First-principles data

With HSE06, we obtain for CuAl3As2Te2 (P-4m2) a formation enthalpy of -0.55 eV/atom. Calculations on kesterite Cu$_2$ZnSiTe$_4$ with PET-OMat-S (machine-learned potential) yield a formation enthalpy of -0.18 eV/atom. With rVV10, we obtain for monoclinic Sn$_5$SiAs$_6$ (Cm, no. 8) a formation enthalpy of -0.03 eV/atom. With PET-OMAD-S (machine-learned potential), we obtain for cubic CaMgSi (F$\bar{4}$3m, no. 216) a formation enthalpy of -0.37 eV/atom.